First-principles data

## clean Ge(100)-p(2×2) with buckled dimers, surface Ge atom (bonded to 3 Ge, and to F of the adsorbate; 0.4 Å below the adsorbate-free surface's top heavy atom; one of 3 alike) beside reacted ClF3 (split into Cl (on Ge) and 3 × F (on Ge)), areal coverage of 0.78 per square nanometer
HSE06 ΔSCF on r²SCAN+rVV10 geometries results
remark: a 3p hole stands in for the 3d one; other products may be lower
Ge 3d5/2 binding energy (referenced to the vacuum level of the adsorbate-free surface, calibrated to one measured line): 34.53 eV
Ge 3d5/2 chemical shift referenced to the substrate's own Ge 3d5/2 line: 0.71 eV

## Si$_{0.5}$Ge$_{0.5}$(100)-2×1 with 1 ML of Cl (one on every dimer atom), surface Ge atom (bonded to Cl, 2 Ge and Si; 2.0 Å below the surface's top heavy atom)
r²SCAN ΔSCF on r²SCAN+rVV10 geometries results
remark: one random arrangement of the alloy; a 3p hole stands in for the 3d one
Ge 3d5/2 core ionization energy (vacuum-level reference, calibrated using one measured peak): 35.53 eV
Ge 3d5/2 chemical shift referenced to the substrate's own Ge 3d5/2 line: 0.54 eV
Ge 3d5/2 CLS in the initial-state approximation, relative to the substrate peak: 0.37 eV
core-hole screening contribution to the Ge 3d5/2 BE shift relative to the substrate signal: 0.17 eV

## Cu(111) (clean surface), Ge atom (bonded to 2 H, and to 3 Cu of the surface) of intact adsorbed GeH2, areal coverage of 1.14 per square nanometer
PBEsol ΔSCF on r²SCAN+rVV10 geometries results
remark: its lab check passed, but had no case like this; a 3p hole stands in for the 3d one; at best metastable, as a reacted form is lower
BE(Ge 3d5/2) relative to the Fermi edge with single-line experimental calibration: 28.71 eV

## Si(100)-(2×1), with one H on each dimer atom, Ge atom (in Cl3Ge; bonded to 3 Cl, and to Si of the surface) of reacted GeCl4 (split into Cl3Ge (on Si) and Cl (on Si)), coverage 0.85 per nm²
PBEsol ΔSCF on r²SCAN+rVV10 geometries results
remark: its lab check passed, but had no case like this; a 3p hole stands in for the 3d one; other products may be lower
Ge 3d5/2 binding energy (referenced to the vacuum level of the adsorbate-free surface, calibrated to one measured line): 35.87 eV

## bare Rh(111), Ge atom (in GeH; bonded to H, and to 3 Rh of the surface) of reacted GeH4 (split into GeH (on Rh) and 3 × H (on Rh)), coverage 1.01 per nm²
PBEsol ΔSCF on r²SCAN+rVV10 geometries results
remark: its lab check passed, but had no case like this; a 3p hole stands in for the 3d one; other products may be lower
BE(Ge 3d5/2) relative to the Fermi edge with single-line experimental calibration: 29.02 eV

## (101) face of alpha-cristobalite SiO$_2$ carrying 4.9 hydroxyls per square nanometre as single silanols, Ge atom (in F3Ge; bonded to 3 F, and to O of the surface) of reacted GeF4 (split into F3GeHO (with OH from the slab, with no bond to the surface) and F (on Si)), areal coverage of 0.61 per square nanometer
r²SCAN ΔSCF on r²SCAN+rVV10 geometries results
remark: its lab check passed, but had no case like this; a 3p hole stands in for the 3d one; other products may be lower
Ge 3d5/2 binding energy (referenced to the vacuum level of the adsorbate-free surface, calibrated to one measured line): 39.23 eV

## bare NiSi(010), in the setting Pnma, whose b is the shortest axis, Ge atom (bonded to 3 H, and to 2 Ni of the surface) of intact adsorbed GeH4, coverage 0.89 per nm²
PBEsol ΔSCF on r²SCAN+rVV10 geometries results
remark: its lab check passed, but had no case like this; the thin slab distorts; the surface is metastable, as it has a lower form; partly dissociated, with a bond stretched by over 18%; a 3p hole stands in for the 3d one; at best metastable, as a reacted form is lower
BE(Ge 3d5/2) relative to the Fermi edge with single-line experimental calibration: 29.90 eV

## GeO$_2$(110) (rutile, clean surface), surface Ge atom (bonded to 6 O; 1.1 Å below the surface's top heavy atom; one of 6 alike)
HSE06 ΔSCF on r²SCAN+rVV10 geometries results
remark: its lab check passed, but had no case like this; a 3p hole stands in for the 3d one
Ge 3d5/2 core ionization energy (vacuum-level reference, calibrated using one measured peak): 37.99 eV
Ge 3d5/2 chemical shift referenced to the substrate's own Ge 3d5/2 line: -0.76 eV